1. perovskite-phase BaTiO$_{3}$ with 1 aluminum and 1 niobium co-substituted for titanium in every 8 formula units, lowest arrangement found, stress-free, space group Cm, pseudocubic axes a ≤ b ≤ c: DFT-LDA (remark: not checked against measurements; the cell is polar, so this may be a frozen ferroelectric's response; includes local shifts around the defects) ionic polarization from formal charges 10.0 μC/cm²
2. rutile TiO2 with 1 Zn for Ti and 1 interstitial Zn in 8 formula units, lowest arrangement found, stress-free, space group P1, the ideal rutile cell's axes a ≤ b: DFT (PBEsol) (remark: not checked against measurements; functionals give different forms of the rutile cell; functionals disagree on whether it's polar; the cell is polar, so this may be a frozen ferroelectric's response; undoped rutile TiO2 comes out much too soft; includes local shifts around the defects) ionic polarization from formal charges 14.7 μC/cm²
3. perovskite-phase BaTiO$_{3}$ with 1 gallium substituted for titanium and 1 hydrogen interstitial for every 8 formula units, lowest arrangement found, stress-free, space group P1, pseudocubic axes a ≤ b ≤ c: r2SCAN+rVV10 (remark: not checked against measurements; the cell is polar, so this may be a frozen ferroelectric's response; includes local shifts around the defects) ionic polarization from formal charges 18.6 μC/cm²
4. a (110) superlattice of perovskite SrTiO3 and SrHfO3, 3 and 1 cation planes in turn, stress-free, space group P21, pseudocubic axes a ≤ b: DFT (PBEsol) (remark: not checked against measurements; the cell is polar, so this may be a frozen ferroelectric's response; omits the quantum motion that keeps real SrTiO3 non-polar) ionic polarization from formal charges 15.9 μC/cm²